Calculated properties

When Ge–H bond scission by HF2⁻(aq) in the SiGe model cluster GeH(SiH3)(OH)–H (microsolvated by 3 extra waters, 1 mol/L etchant, associative route) is calculated with PBE0-D3(BJ)/SMD//B3LYP-D4 (remark: this method missed its lab check; the change with temperature is unreliable; ωB97M-V's barriers for Ge and SiGe are far above those from measured etch rates), the log10 of the Eyring rate per bond in s⁻¹ (80 °C, 1 mol/L of etchant) is -5.5. When Si-H bond oxidation by H2O2 in water (SiGe cluster model Si(GeH3)(OH)2-H) (microsolvated by 3 additional H2O, c(etchant) = 1 mol/L, oxidation in multiple steps) is calculated with ωB97M-V/C-PCM//B3LYP-D4 (remark: this method missed its lab check; the change with temperature is unreliable), the log10 of the Eyring rate per bond in s⁻¹ (80 °C, 1 mol/L of etchant) is -7.0. When OH⁻-induced rupture of the Si–H bond of SiF3-H in aqueous media (microsolvated by 3 extra waters, 1 mol/L etchant, associative route) is calculated with ωB97M-V/C-PCM//B3LYP-D4 (remark: this method missed its lab check; the change with temperature is unreliable), the log10 of the Eyring rate per bond in s⁻¹ (80 °C, 1 mol/L of etchant) is -3.7. When the aqueous cleavage of the Hf-O bond of Hf(OH)3-OHf(OH)3 (a cluster model of HfO2) by OH⁻ (3 further explicit waters, etchant at 1 mol/L, hydrolysis) is calculated with ωB97M-V/C-PCM//B3LYP-D4 (remark: this method missed its lab check; the change with temperature is unreliable; the metal has fewer neighbors than in many solids, so may react far more easily than its film; the metal may hold too few waters; ωB97M-V's barriers on metals are below measured ones; forms with a further bridge, which can be much lower, were left out), the log10 of the Eyring rate per bond in s⁻¹ (80 °C, 1 mol/L of etchant) is 3.8.